Computed values

According to LAK on r²SCAN geometries, a Zn atom (bonded to 4 O; 3.44 Å from the defect) at an O vacancy with one H 2.4 Å away (charge -1; as H on metal; the missing O was bonded to 2 In and 2 Zn; the metals nearest to the vacant site are In at 1.8 Å, Zn at 2.2 Å, In at 2.4 Å, Zn at 2.4 Å and Zn at 3.5 Å) in amorphous In-Zn-O with In:Zn = 1:2 (remark: such values missed their lab check; a learned potential made the glass; it may ionize in a larger cell; metals trap two of the electrons, and in HSE06 such forms are almost never as stable as charge +1) has a quadrupole coupling C_Q of ⁶⁷Zn of 16.1 MHz. According to harmonic transition-state theory on optB88-vdW//rev-vdW-DF2, the splitting of adsorbed O2 into 2 adsorbed oxygen atoms on the rhodium (211) surface carrying 2.8 CH2CHCH2 species per square nanometer (1.07 nm² cell) (remark: the same calculation in rev-vdW-DF2 missed its lab check on clean surfaces' barriers; any barrier to entering the layer is left out) has a log10 of the reaction probability per collision from the gas (300 °C, if the layer doesn't block it) of 0.0. According to G0W0@ωB97X-D3(BJ)//ωB97X-D3(BJ), gaseous W(CO)2 (name: dicarbonyltungsten) (remark: not checked against measurements) has a binding energy of occupied level 1 (counted from the highest, with levels of like energy grouped) of 7.2 eV, a binding energy of occupied level 2 (counted from the highest, with levels of like energy grouped) of 7.8 eV, a binding energy of occupied level 3 (counted from the highest, with levels of like energy grouped) of 7.9 eV, a binding energy of occupied level 4 (counted from the highest, with levels of like energy grouped) of 8.1 eV, a binding energy of occupied level 5 (counted from the highest, with levels of like energy grouped) of 8.4 eV and a binding energy of occupied level 6 (counted from the highest, with levels of like energy grouped) of 13.6 eV. At the r²SCAN level, cleavage along a (100) plane doped with Hf at Mo sites in cubic molybdenum (Mo) in Im-3m, No. 229 (2.52 Hf per nm² or 1 per 4 primitive cells of the plane, neutral cell, cut between atomic planes 1.58 Å apart, with Hf in the crystal before cleaving) (remark: r2SCAN probably overstates the clean faces' magnetism) shows a Bader charge of Hf of 1.14 e, a shortest Hf-Mo distance of 2.774 Å and an expansion normal to the sheet of 0.06 Å. According to DD-PBE0 on HSE06 geometries, La on Hf's site next to Si on Hf's site in HfO2 in Pca21 (charge 0, spin 1/2, about C1 symmetry, nucleus: Hf with 7 O at 2.05 to 2.31 Å, 2.16 Å from the atom with the most spin) (remark: a lower, rearranged state exists; the electron may be partly the host's own) has a net spin on the atom (in its Voronoi cell) of 0.003 electrons. According to transition-state theory on PBEsol with r²SCAN+rVV10's prefactor, an isolated Al adatom at an In-alloyed A-type step edge on Al(111) (In in alternate edge sites) (remark: the same calculation in r2SCAN+rVV10 missed its lab check on barriers; the adatom is metastable, as it's lower once it enters or rearranges the surface; the added element's arrangement is assumed) has a rate per path of hopping along the step's foot (25 °C) of 4.3e+07 s⁻¹, a rate per path of hopping along the step's foot (100 °C) of 4.4e+08 s⁻¹, a rate per path of hopping along the step's foot (250 °C) of 6.4e+09 s⁻¹ and a rate per path of hopping along the step's foot (400 °C) of 2.8e+10 s⁻¹. At the DD-r²SCAN level, Ge on Al's site next to Ge on Al's site in wurtzite AlN in P63mc (in its lowest form at each charge) (remark: not checked against measurements) shows a lowest principal value of the elastic dipole (positive if it expands the crystal) (charge 0) of 6.1 eV, a middle principal value of the elastic dipole (positive if it expands the crystal) (charge 0) of 7.5 eV and a highest principal value of the elastic dipole (positive if it expands the crystal) (charge 0) of 20.3 eV. At the HSE06-D3(BJ)//r²SCAN+rVV10 level, the reaction Ti(NMe2)4 → Ti(NMe2)3* + NMe2* (dissociative adsorption) on clean InP(110) (1.47 nm² cell) (remark: r2SCAN+rVV10 missed its lab check on barriers; a higher saddle may lie on the way; the saddle covers only a later part of the step; the saddle may be that of another motion) shows an activation barrier (from the adsorbed state) of 0.49 eV, a transition-state energy (relative to the separated reactants) of -1.26 eV and an overall barrier (largest rise from any state to a later one) of 0.49 eV. At the r²SCAN + T-matrix and Boltzmann transport level, a substitutional P impurity at the Te site (PTe) in sphalerite zinc telluride (charge -1, no free-carrier scattering) (remark: this method missed its lab check on dopants that give free carriers; the defect's scattering is probably a little low) shows a threshold defect concentration (lowering the lattice thermal conductivity at 300 K by 10%) of 3.7e+19 cm⁻³ and a threshold defect concentration (lowering the lattice thermal conductivity at 300 K by 50%) of 5.2e+20 cm⁻³. According to HSE06, the Hf-Cu pair (Hf(Si)–Cu(i)) in α-quartz silica in P3221, No. 154 (charge +2, spin 1/2, about C1 symmetry, nucleus: Si with 4 O at 1.57 to 1.68 Å, 2.77 Å from the atom with the most spin) (remark: the isotropic part lacks core polarization) has a principal ²⁹Si hyperfine value (smallest in size) of 2.16 MHz, a principal ²⁹Si hyperfine value (middle in size) of 3.32 MHz and a principal ²⁹Si hyperfine value (largest in size) of 4.07 MHz. At the r²SCAN+rVV10 level, an individual Mn atom on the (110) surface of Ag shows a distance to the nearest Ag atom (at the easiest hop's saddle) of 2.58 Å, a height above the clean surface's outermost atom (at the easiest hop's saddle) of 1.16 Å, a Bader charge (at the easiest hop's saddle) of 0.62 e and a magnitude of its Hirshfeld spin moment (at the easiest hop's saddle) of 4.90 μB. At the RPBE level, the clean RuO2(110) surface with an adsorbed Nb_3 cluster (lowest form found, including any reaction with the surface) (remark: the same calculation in r2SCAN+rVV10 missed its lab check; it reacts with the surface, and a lower structure may well be missing; the slab's magnetism may be an artefact) shows a binding energy per atom against isolated adatoms (positive if bound) of 0.04 eV, an energy per atom relative to the bulk metal of -2.70 eV and a binding energy per atom against free atoms (positive if bound) of 9.08 eV. At the one-shot HSE06 on r²SCAN+rVV10 orbitals and geometries level, a slab model of the orthorhombic Pca21 Hf0.5Zr0.5O2 (001) surface (free-standing, 6 cation layers) (polar axis c, Hf and Zr in alternate planes, 1×2 cell, with 2 × (OH⁻ added on the positive face and H⁺ added on the negative face), doped with 1 Ce for Hf per 53 Å² cell, dopants in the outermost cation layer at the polarization's negative face) (remark: the same calculation in r2SCAN+rVV10 missed its lab check) shows a segregation energy from the film's middle (negative if favorable) of -0.886 eV per Ce. According to r²SCAN+rVV10, a C atom (bonded to H, N and C, and to Pt of the surface; one of 2 alike) of intact adsorbed pyridine on bare Pt(111) surface (coverage 0.94 per nm²) has a bond length C-H of 1.09 Å, a bond length C-N of 1.39 Å, a bond length C-C of 1.43 Å, a bond length C-Pt (to the surface) of 2.20 Å and a height above the adsorbate-free surface's top heavy atom of 2.1 Å. According to HISS, an N vacancy with added Cl near the interface of Si3N4 on Si(001) (0.1 Å into the Si from interface 1) (remark: one site in one model; shallow levels aren't counted; the defect moves or rebonds away from this site; includes a wider rearrangement of the stack) has a stable charge with the Fermi level at the VBM of Si of 2 e and a stable charge with the Fermi level at the CBM of Si of 0.00 e. According to r²SCAN+rVV10, the band of the C-C stretch of CH bonded to two C (mixed with the bend of CH bonded to two C; the 2nd highest in wavenumber of 3 such; one mode per cell) at the reacting site after the step O-H* + SiPh(OMe)3 → O-SiPh(OMe)2* + MeOH on hydroxylated α-Al2O3(0001), with 15.3 bridging OH per nm² (1.4 nm² cell) (remark: the product may have lower forms) has a mean length of the stretching bonds of 1.399 Å, a Cartesian force constant between the bond's two atoms (along the bond) of 30.7 eV/Å² and a share of the named motion in the band of 80 %. According to r²SCAN, an In atom (bonded to 5 O; 2.69 Å from the defect) at an O vacancy holding two H (charge +2; as one H on metal and a hydroxyl; the missing O was bonded to 3 In; nearest metals In at 1.9 Å, In at 2.2 Å, In at 2.7 Å, In at 3.1 Å and In at 3.3 Å) in amorphous In-Zn oxide (In:Zn = 5:1) (remark: such values missed their lab check, which had only other elements; a learned potential made the glass) has a quadrupole coupling C_Q of ¹¹⁵In of 190 MHz and a field-gradient asymmetry η of 0.13. According to RPBE on rescaled r²SCAN geometries, iodine trapped by the tantalum vacancy in cubic tantalum carbide (TaC) in Fm-3m, No. 225 (I next to 6 C) (remark: not checked against measurements; the small cell strains the interstitial, raising its energy) has a binding energy of interstitial I to the vacancy (positive if they attract, without zero-point energy) of 7.32 eV and a binding energy of interstitial I to the vacancy (positive if they attract, with zero-point energy from r2SCAN) of 7.33 eV. At the r²SCAN level, the S-C pair (S(C)–C(i)) in 4H-silicon carbide (4H polytype, charge +1, C1 symmetry) shows a bond length C-C (at the defect) of 1.417 Å and a net spin moment of 1 μB. At the r²SCAN+rVV10 level, a single Sn adatom on bare wurtzite ZnO(10-10) (remark: this method missed its lab check on metal adatoms; the adatom is metastable, as it's lower once it enters or rearranges the surface) shows an adsorption energy from the free atom (negative if bound) of -2.613 eV. At the RPBE ΔSCF on r²SCAN+rVV10 geometries level, a surface Ni atom (bonded to 9 Ni, and to Zn of the adsorbate; level with the adsorbate-free surface's top heavy atom; one of 3 alike) beside the adsorbed product of the step ZnEt2 → ZnEt* + Et* on bare Ni(111) surface (coverage 1.20 per nm²) (remark: its lab check passed, but had no case like this; the product may have lower forms; about the mean of a spin-split line) shows a core-level Ni 2p3/2 binding-energy shift (relative to the substrate's own line) of -0.18 eV. According to r²SCAN, a Si dangling bond with three Si back-bonds in the near-interface region of Si(001) covered by Al2O3 (0.9 Å into the Si from interface 1, the upper (001) face of Si against Al2O3, total charge 0, reaction: Si-H + NH3 → Si-NH2 + H2) (remark: one path at one site in one model; an end point may not be fully relaxed; not checked against measurements) has an energy of the final state relative to the neutral passivated site alone and NH3 in the gas of 0.13 eV. At the rev-vdW-DF2 level, AlCl2I(ads) → AlClI(ads) + Cl(ads) on Al-terminated D023-ZrAl3(110) (remark: this method missed its lab check) shows an activation barrier from the adsorbed reactant of 0.10 eV and an energy of the transition state relative to the gas-phase reactant of -2.27 eV. According to LAK on r²SCAN geometries, a Ga atom (bonded to 4 O at 1.82 to 1.96 Å) in amorphous Ga2O3 (defect-free, quenched sample 7) (remark: such values missed their lab check; a learned potential made the glass; the sign means little, as η is near 1) has a quadrupole coupling C_Q of ⁷¹Ga of 26.2 MHz.